Simulation summary

We ran optB88-vdW on Ba2ScNbO6 (space group P4/mmm) (-2% biaxial strain in the (001) plane) (remark: doubtful) and found that its average electron effective mass is 0.43 m₀. We ran PBE+D3(BJ) on orthorhombic gallium aluminum phosphide (GaAlP2) (space group Pmc2_1) (+2.4% uniaxial deformation along [001], cell otherwise fixed) and found that its average electron effective mass is 0.28 m₀. We ran PBE+U on cubic cesium lithium nickel fluoride (CsLiNiF6) (space group F-43m) and found that its average electron effective mass is 3.26 m₀. When trigonal Al2AsGaP2 (space group P3m1) ((10-10)-plane biaxial strain: +1.5%) is calculated with LDA, the average electron effective mass is 0.36 m₀.